DFT results

Q: What does DFT-r2SCAN give for an In atom (bonded to 6 O; to 5 O without the defect; 2.86 Å from the defect) at interstitial H (charge -1; as a hydroxyl; nearest metals Zn at 2.5 Å, Ga at 2.7 Å, Ga at 2.8 Å, Zn at 2.8 Å and In at 2.9 Å) in amorphous InGaZnO4 (cooled at 3 K/ps) (remark: such values missed their lab check, which had only other elements; a learned potential made the glass; metals trap two of the electrons, and in HSE06 such forms are almost never as stable as charge +1)?
A: The nuclear quadrupole interaction constant C_Q(¹¹⁵In) is 66 MHz and the quadrupolar asymmetry parameter ηQ is 0.88.